First-principles data

At the DFT (PBEsol) level, Cr$_{8}$TaZr$_{3}$ (R3m, No. 160) shows a heat of formation of -0.1 eV per atom.

According to r²SCAN+D4, C$_{14}$H$_{14}$Cl$_{2}$N$_{2}$OZn (P-1, No. 2) has a computed VBM–CBM gap of 2.2 eV.

According to CHGNet 0.3.0 (machine-learned potential), CrN$_{2}$W (Cm, No. 8) (-2.25% biaxial strain in the (001) plane, other dimensions held) has an E$_{strain}$ of 18.86 meV per atom and an average of the two in-plane principal stresses (tension taken as positive) of -15.12 GPa.

At the r2SCAN meta-GGA level, Ge$_{3}$PbSe$_{2}$Te$_{2}$ (Fmm2, No. 42) shows a ρ$_{calc}$ of 6.077 g cm⁻³, an average nearest-neighbor distance ⟨d$_{NN}$⟩ of 2.734 angstrom, an a-axis lattice constant of 8.219 angstrom, a unit cell dimension b of 11.90 angstrom, a c-axis lattice parameter of 9.367 angstrom and a mean bond length between the Ge site and its 6 nearest neighbours of 3.092 angstrom.